Calculated properties

Q: What does HSE06 hybrid DFT give for Cd on the Si site (CdSi) in ringwoodite (magnesium orthosilicate) (25% Cd-doped) (remark: doubtful: the cells may differ in a second way, such as a distortion that only some of them made, so their differences needn't come from the stated change)?
A: The computed largest energy gap near the Fermi level is 3.221 eV and the computed HOMO-LUMO energy gap ΔE_HL is 1.708 eV.
In experiments on undoped Mg2SiO4 (forsterite, Pnma), the band gap is 8.7 eV (300 K, normal-incidence specular reflectance).

Task: estimate the r2SCAN meta-GGA result for Al substituting for Ni in NiAgCu2 (P4/mmm) (1 in 8).
Answer: DOS near E_F (about ±0.4 eV) 0.503 states/eV per atom

Q: What does MACE-MPA-0 (machine-learned potential) give for a neutral Ge-on-Se antisite (site 1 of 4) in KLaGeSe4 (P21) (28-atom cell, from the pure elements)?
A: The E_form is 2.68 eV.

Q: What does MACE-MPA-0 (machine-learned potential) give for AgPd7Al (Imm2)?
A: The ΔH_f is -0.29 eV/atom.

Task: estimate the r2SCAN meta-GGA result for hexagonal Al3 Mg2 Ni1 (#194).
Answer: unit cell dimension a 5.242 angstrom and unit-cell parameter c 8.138 angstrom

Task: estimate the r2SCAN meta-GGA result for the tetragonal Ag4 Au5 Pt1 (110) surface (#123) (8.1 Å slab).
Answer: average nearest-neighbour interatomic distance 2.831 angstrom, film thickness measured between the outermost atomic centers 6.218 angstrom and minimum interatomic distance 2.758 angstrom

Q: What does r2SCAN meta-GGA give for Ta on the Mo site (Ta_Mo) in orthorhombic Mo1 V6 W1 (#38) (site fraction 1/4)?
A: The substitution energy E_sub is 0.47 eV.

Q: What does HSE06 hybrid DFT give for Hf3Pt4Si4 (C2/m)?
A: The DOS near E_F (about ±0.4 eV) is 0.207 states/eV per atom.